TaNbCr4 [F-43m, no. 216] was studied in HSE06, where its mean atomic volume equals 13.5 Å³/atom.

Within MACE-MPA-0 (machine-learned potential), CsK2CeCl6 [R3, no. 146] (remark: without LO-TO splitting) is found to have a highest-frequency Γ mode without LO–TO splitting of 218 cm-1.